TiTaV2Ge2 (space group P4mm), Sc substituting for Ta, 1 in 4 by hybrid DFT (HSE06) => energy of substitution -0.5 eV
ZrHfS$_{2}$Se$_{2}$ (space group P2/m), P incorporated on the Se sublattice (next to 3 Zr), 1/8 substitution by SCAN+rVV10 (remark: doubtful: it includes the strain energy of another functional's geometry) => energy of substitution 2.3 eV
InTi$_{2}$ (space group I4/mmm), Zr incorporated on the Ti sublattice, 1/18 substitution by DFT-LDA (remark: doubtful: it includes the strain energy of another functional's geometry) => energy of substitution 0.2 eV
PuSrO$_{4}$ (space group R$\bar{3}$m), S incorporated on the O sublattice (4-fold site), 1/16 substitution by MACE-MPA-0 (machine-learned potential) => energy of substitution 4.2 eV
kusachiite (bismuth cuprate), Cl incorporated on the O sublattice, 1/16 substitution by DFT (PBEsol) (remark: not the ground state) => energy of substitution 1.6 eV
Zn$_{3}$Cd$_{2}$MgS$_{6}$ (space group P3m1), Cl incorporated on the S sublattice (site 3 of 6), 1/24 substitution by hybrid DFT (HSE06) (remark: doubtful: it includes the strain energy of another functional's geometry) => energy of substitution 1.2 eV
niobium(II) oxide (NbO) (space group Pm$\bar{3}$m), C incorporated on the O sublattice, 1/12 substitution by hybrid DFT (HSE06) => energy of substitution 4.0 eV
CsTe (space group Pbam), Bi incorporated on the Te sublattice, 1/16 substitution by DFT (r2SCAN) => energy of substitution 1.2 eV